First-principles data

With r2SCAN+U, we obtain for the (100) surface of Ag3FeV2O8 (C2/c) (ending in AgO (out of AgVO2) over VO (out of AgVO2) and O) an outward displacement of the outermost O atoms relative to the slab centre of -0.09 Å and an outward displacement of the outermost Ag atoms relative to the slab centre of -0.45 Å.
With r²SCAN, we obtain for the tetragonal ZrP2S6 (100) surface (P4_2/m, #84) (top layer P, then 2 S) an outward displacement of the outermost P atoms relative to the slab centre of 0.00 Å.